CoSi2 (cobalt disilicide) [Fm-3m], randomly distributed Ar_Co substitutional defects, 2.9 defects per 100 lattice sites, i.e. 9% of the Co sublattice by DFT-PBEsol (remark: many defects may have changed form on relaxing) => rms displacement u_rms of atoms from their lattice sites 0.30 Å, largest principal strain against the perfect crystal at equal volume, in any cell, uncertain by up to 2 points 1.4 %
Al3Sc [Pm-3m], randomly placed interstitial F atoms, 5.8 per 100 lattice sites by DFT-PBEsol (remark: the interstitials may not be on their most stable site) => rms displacement u_rms of atoms from their lattice sites 0.14 Å, largest principal strain against the perfect crystal at equal volume, in any cell, uncertain by up to 2 points 0.2 %, mean number of aluminum neighbours around an interstitial 2.1, mean number of scandium neighbours around an interstitial 0.5
Ru (ruthenium metal) [P6_3/mmc], randomly distributed S_Ru substitutional defects, 3.1 defects per 100 lattice sites by DFT-PBEsol => rms displacement u_rms of atoms from their lattice sites 0.08 Å, largest principal strain against the perfect crystal at equal volume, in any cell, uncertain by up to 2 points 0.1 %
NiSi (nickel monosilicide) [Pnma], randomly distributed Rh_Ni substitutional defects, 3.1 defects per 100 lattice sites, i.e. 6% of the Ni sublattice by DFT-PBEsol => rms displacement u_rms of atoms from their lattice sites 0.03 Å, largest principal strain against the perfect crystal at equal volume, in any cell, uncertain by up to 2 points 1.2 %
ZrN (zirconium mononitride) [Fm-3m], randomly distributed Mo_Zr substitutional defects, 2.9 defects per 100 lattice sites, i.e. 6% of the Zr sublattice by DFT-PBEsol => rms displacement u_rms of atoms from their lattice sites 0.03 Å, largest principal strain against the perfect crystal at equal volume, in any cell, uncertain by up to 2 points 0.2 %